Computed values

| Crystal | Symmetry | Case | Functional | Result |
|---|---|---|---|---|
| orthorhombic KCNS | - | +2% uniaxial strain along [100] | DFT (PBEsol) | electron effective mass m* 0.84 m0 |
| ZrTeSe4 | C2/m | - | r2SCAN+D3(BJ) | cell volume per atom 26.8 A^3/atom |
| BaIrSiO6 | P312 | +2.25% shear strain between [0001] and [11-20] | v2-sregTM | net spin moment 0.30 Bohr magnetons per atom |
| CoPtNi | P3m1 | +3% biaxial strain in the (11-20) plane | DFT (PBEsol) | electronic DOS in a window of about ±0.2 eV centered on the Fermi energy 1.239 states/eV per atom; avg. Fermi velocity v_F 3.120 10⁵ m/s; spin polarization near E_F -71.17 %; largest atomic spin magnetic moment 1.860 μ_B; average in-plane stress (σ_xx + σ_yy)/2 (tensile > 0) 12.56 GPa |
| YIr2In | P6_3/mmc | on the lattice of YNi2In | vdW-DF-cx | electronic DOS in a window of about ±0.2 eV centered on the Fermi energy 1.101 states/eV per atom |
| NbCu7 | Fm-3m | - | DFT (PBEsol) | computed electronic band gap 0.00 eV |
| C14H18Ag2Cl4N2 | C2/m | - | HISS | computed electronic band gap 1.73 eV |
| SrAuO2 | C2/m | -1.5% uniaxial strain along [010], other dimensions held | r2SCAN0 | computed electronic band gap 3.88 eV |